Calculated properties

Crystal; Space group; Functional; Highest phonon frequency [cm-1]; Highest longitudinal phonon frequency at gamma [cm-1]; Mean phonon frequency [cm-1]; Debye temperature of the mean phonon frequency [K]; Widest phonon gap [cm-1]; Zero point energy [meV/atom]
orthorhombic InSe2O5F; C2221; r2SCAN; 906; 906; 341; 655; 101; 63.5